Calculated properties

1. Si3N4 on Si(001), N atom (bonded to 3 Si at 1.74 to 1.76 Å; 5.9 Å from the defect's centre; 0.8 Å into the amorphous Si3N4 from the interface) at a Si vacancy with added 2 H (charge 0; 4.3 Å into the Si from the interface) in a stack: PBEsol ΔSCF on HSE06 geometries (remark: atoms' shifts narrowly missed their lab check; one small model of the interface) ΔBE (N 1s, same atom, with defect minus without) -0.02 eV, N 1s core-level shift in the initial-state approximation, with respect to the same atom in the absence of the defect -0.01 eV, final-state contribution to the N 1s core-level shift relative to the same atom without the defect -0.01 eV
2. β-Si3N4 (space group P63/m), Tc on Si's site, charge -1, atom: N with 2 Si at 1.66 to 1.67 Å and 1 Tc at 1.97 Å, 2.0 Å from the defect: r2SCAN ΔSCF (remark: such values missed their lab check) N 1s binding energy shift with respect to the corresponding site in the pristine bulk -1.69 eV, N 1s XPS chemical shift vs. the mean of all nitrogen sites in the defect-free crystal -1.58 eV, N 1s initial-state CLS vs. the equivalent site in defect-free bulk -1.32 eV, final-state relaxation contribution to the N 1s BE shift from the perfect-lattice value at the same site -0.37 eV
3. bare (110) face of NiAl, N atom (bonded to H, N and C) of intact adsorbed benzotriazole, coverage 1.08 per nm²: r2SCAN ΔSCF on r2SCAN+rVV10 geometries (remark: not checked against measurements) core-level N 1s binding-energy shift (relative to N bonded to H, C and N in gaseous benzotriazole, after adding the adsorbate-free surface's work function) -1.02 eV, initial-state part of the N 1s shift (relative to N bonded to H, C and N in gaseous benzotriazole, after adding the adsorbate-free surface's work function) 1.94 eV, final-state (screening) part of the N 1s shift (relative to N bonded to H, C and N in gaseous benzotriazole, after adding the adsorbate-free surface's work function) -2.96 eV
4. (10-10) surface of AlN with one NH2 group bound to each outermost aluminum atom and one hydrogen atom to each outermost nitrogen atom, N atom (in C9H24HfN3; bonded to 2 C and Hf; one of 3 alike) of the adsorbed product of the step N-H* + Hf(NEtMe)4 → N-Hf(NEtMe)3* + HNEtMe, coverage 1.08 per nm²: HSE06 ΔSCF on r2SCAN+rVV10 geometries (remark: not checked against measurements; the product may have lower forms) nitrogen 1s core-level shift (CLS) from the N site with 2 C and one Hf as nearest neighbours in an isolated Hf(NEtMe)4 molecule -1.58 eV